Computed values

compound & system & functional & remark & result \\
\hline
monoclinic (P21/c) Hf₀.₅Zr₀.₅O₂ with Al on 3.12% and Y on 3.12% of cation sites and compensating vacancies on 1.56% of O sites & no applied stress, one SQS realization with cell contents Hf₁₅Zr₁₅AlYO₆₃ & DFT-LDA & - & mean static dielectric constant at fixed strain 18.5; lowest principal static κ at fixed strain 15.5; intermediate principal value of the clamped static dielectric tensor 19.4; largest principal low-frequency dielectric constant, clamped (fixed strain) 20.5 \\
N₄Si₃ & primary knock-on nitrogen atom, β-Si₃N₄ lattice, recoil atom on a C3 axis with 3 Si nearest neighbors, 182-atom box at 0 K, launched with 17.2 eV of kinetic energy along [-0.01 0.26 -0.26 -1], 64° off head-on with a bonded neighbor, launch line missing the N atom 2.4 Å ahead by 1.5 Å, single MD run & r2SCAN molecular dynamics & - & recoil atom displacement after 2.97 fs 0.45 Å; recoil atom displacement after 3.74 fs 0.56 Å; recoil atom displacement after 5.36 fs 0.78 Å; recoil atom displacement after 8.02 fs 1.11 Å; recoil atom displacement after 12.28 fs 1.54 Å; recoil atom displacement after 18.43 fs 1.96 Å \\
a-In-Zn-O (cation ratio In:Zn = 1:2) & In atom (bonded to 6 O; 3.63 Å from the defect) at an O vacancy holding two H (charge +2; as one H on metal and a hydroxyl; the missing O was bonded to 2 In and 2 Zn; nearest metals Zn at 1.9 Å, In at 2.0 Å, In at 2.3 Å, Zn at 3.0 Å and Zn at 3.5 Å) & r²SCAN & such values missed their lab check, which had only other elements; a learned potential made the glass & ¹¹⁵In NQCC (C_Q) -169 MHz; quadrupolar asymmetry parameter ηQ 0.62 \\
an O vacancy near the interface of amorphous ZrO2 on amorphous Al2O3 & 2.0 Å into the amorphous Al2O3 from interface 2, at a site bonded to 3 Al + 1 Zr & TASK & one site in one model; a metastable level in HSE06; includes a wider rearrangement of the stack; not converged with the cell's size; the same calculation in HSE06 missed its lab check & ε(+1/0) − E_VBM, a-ZrO₂ 3.20 eV \\
monoclinic Ga₂O₃ & pair made of N on the O site and H at an interstitial site, charge +1, spin 1/2, on the O site with 3 Ga at a mean 1.87 Å, about C1 symmetry, nucleus: Ga with 5 O at 1.95 to 2.11 Å and 1 N at 1.96 Å, 1.96 Å from the atom with the most spin & r2SCAN on HSE06 geometries & this charge is never the stable one; the sign means little, as η is near 1 & ⁶⁹Ga nuclear quadrupole coupling eQV_zz/h -21.5 MHz \\
the gas-phase reaction [CH3][N]1[SiH]2[N]([CH3])[C]12[CH3] → [CH3][N]1[SiH]2[N][C]12[CH3] + CH3 & - & a collision-limit estimate on r2SCAN-D4//PBE0-D3(BJ) with Lindemann falloff & not checked against measurements & log10 of the upper-bound first-order rate constant (s⁻¹) at 300 °C under 100 Pa of N₂ -4.0 \\
amorphous InGaZnO₄ cooled from the melt at 270 K/ps & metal with a share of the trapped electrons at an O vacancy holding one H (charge -1; with two electrons trapped on metals) & r2SCAN ΔSCF & not checked against measurements; a learned potential made the glass; without the cell's charged background, about 0.2 eV higher per unit of positive charge; most sites may ionize in a larger cell; some sites include a lasting rearrangement of the glass; most sites are probably less stable than at charge +1 & Ga 2p BE shift vs. the defect-free film's Ga mean (average of 4 Ga sites) -0.75 eV; Ga 2p XPS binding-energy shift from the element's average in the defect-free film (lowest of 4 sites occupied by Ga) -0.95 eV; highest Ga 2p core-level shift among 4 Ga sites, relative to the mean Ga 2p binding energy of the defect-free film -0.64 eV \\
amorphous indium gallium zinc oxide with an atomic ratio of In:Ga:Zn = 1:3:2 & O atom (bonded to 1 Ga and 2 Zn; 2.73 Å from the defect) at interstitial H (charge -1; as a hydroxyl; nearest metals Zn at 2.3 Å, Ga at 2.4 Å, Ga at 2.4 Å, In at 2.8 Å and In at 3.2 Å) & HSE06 on r2SCAN geometries & such values missed their lab check; a learned potential made the glass; metals trap two of the electrons, and in HSE06 such forms are almost never as stable as charge +1; includes a lasting rearrangement of the glass & nuclear quadrupole coupling constant C_Q of ¹⁷O 4.62 MHz \\